Computed values

We ran r²SCAN on Mg5Pd2Ag (space group Pbam) and found that its interband ε2 (0.5 eV) is 120, its interband ε2 (0.75 eV) is 42, its interband ε2 (1 eV) is 18, its interband ε2 (1.25 eV) is 11, its interband ε2 (1.5 eV) is 12 and its interband ε2 (2 eV) is 13.
We ran r²SCAN on tetragonal Fe1 Mn4 V5 (space group P4/mmm) and found that its interband ε2 (0.5 eV) is 42, its interband ε2 (0.75 eV) is 33, its interband ε2 (1 eV) is 31, its interband ε2 (1.25 eV) is 21, its interband ε2 (1.5 eV) is 19 and its interband ε2 (2 eV) is 19.
We ran r²SCAN on cubic Mn1 Rh2 Ti1 (space group Fm-3m) and found that its interband ε2 (0.5 eV) is 50, its interband ε2 (0.75 eV) is 41, its interband ε2 (1 eV) is 38, its interband ε2 (1.25 eV) is 41, its interband ε2 (1.5 eV) is 29 and its interband ε2 (2 eV) is 23.
When Ni2Pt2Cu (space group Immm) is calculated with r²SCAN, the interband ε2 (0.5 eV) is 93, the interband ε2 (0.75 eV) is 79, the interband ε2 (1 eV) is 63, the interband ε2 (1.25 eV) is 43, the interband ε2 (1.5 eV) is 33 and the interband ε2 (2 eV) is 21.
When orthorhombic Au1 Pt2 Zn6 (space group Immm) is calculated with r²SCAN, the interband ε2 (0.5 eV) is 30, the interband ε2 (0.75 eV) is 31, the interband ε2 (1 eV) is 31, the interband ε2 (1.25 eV) is 25, the interband ε2 (1.5 eV) is 21 and the interband ε2 (2 eV) is 15.
When tetragonal Mn1 Pt2 Ti1 (space group P4/mmm) is calculated with r²SCAN, the interband ε2 (0.5 eV) is 20, the interband ε2 (0.75 eV) is 18, the interband ε2 (1 eV) is 18, the interband ε2 (1.25 eV) is 21, the interband ε2 (1.5 eV) is 29 and the interband ε2 (2 eV) is 40.
We ran r²SCAN on tetragonal As3 Pt4 Sr2 Zn1 (space group P-4m2) and found that its interband ε2 (0.5 eV) is 48, its interband ε2 (0.75 eV) is 17, its interband ε2 (1 eV) is 20, its interband ε2 (1.25 eV) is 19, its interband ε2 (1.5 eV) is 17 and its interband ε2 (2 eV) is 13.
When SrPtBi (space group Pnma) is calculated with r2SCAN+rVV10, the interband ε2 (0.5 eV) is 19, the interband ε2 (0.75 eV) is 18, the interband ε2 (1 eV) is 16, the interband ε2 (1.25 eV) is 15, the interband ε2 (1.5 eV) is 17 and the interband ε2 (2 eV) is 12.
When orthorhombic Ga1 Zn5 Zr6 (space group Immm) is calculated with r²SCAN, the interband ε2 (3 eV) is 16 and the interband ε2 (5 eV) is 7.1.
We ran r²SCAN on monoclinic Ca1 Ir1 Y1 (space group C2/m) and found that its interband ε2 (3 eV) is 12 and its interband ε2 (5 eV) is 5.7.
We ran r²SCAN on tetragonal Cu1 Sc1 Zr2 (space group P4mm) and found that its interband ε2 (3 eV) is 12 and its interband ε2 (5 eV) is 8.7.
We ran r²SCAN on monoclinic Au4 Ti1 Zn1 (space group C2/m) and found that its interband ε2 (0.5 eV) is 31, its interband ε2 (0.75 eV) is 23, its interband ε2 (1 eV) is 24, its interband ε2 (1.25 eV) is 26, its interband ε2 (1.5 eV) is 23 and its interband ε2 (2 eV) is 23.